Simulation summary

Formula  Space group  Method  Lightness in the CIE L*a*b* color space  a* value  b* (CIELAB color)  CIELAB chroma
YMgAuZn  F-43m  r2SCAN  72  11  -5  12
tetragonal CaMnFeP2  I-4m2, no. 119  r2SCAN  72  3  7  8
tetragonal Fe2NiAu  P4/mmm, no. 123  r2SCAN  82  1  2  3
La3ScIr8  R3m  r2SCAN  84  3  2  4
hexagonal ScOsGe  P-62m, no. 189  r2SCAN  76  4  2  4
tetragonal Rh4Pt5Zn  P4/mmm, no. 123  r2SCAN  89  0.00  3  3
orthorhombic Ba2PdGe  Amm2, no. 38  r2SCAN  71  -1  0.00  1
tetragonal Hf2Pd3Cu  P4mm, no. 99  r2SCAN  67  -3  -7  7
tetragonal Hf2Pd3Pt  P4mm, no. 99  r2SCAN  68  3  1  3
orthorhombic Sb3O7  Imma, no. 74  r2SCAN  42  -1  -11  11
orthorhombic Ca3Cu4Ge4  Immm, no. 71  r2SCAN  66  3  -7  8
Pd3Al7  Im-3m  r2SCAN  81  0.00  2  2